[r²SCAN+rVV10] bilayer of GaSe-type In2SSe (Se-In-In-S from the bottom) on InSe with its upper layer shifted 5/6 of the cell's long diagonal from AbbA AccA stacking, sites lettered from the bottom, anions in capitals, strained to a common lattice, AbbA BaaB is at 1/3 (remark: not checked against measurements): energy relative to AbbA BaaB stacking = 52.70 meV per unit cell, interlayer distance between facing atomic planes = 3.565 Å, potential step (top vacuum minus bottom vacuum) = -174.9 mV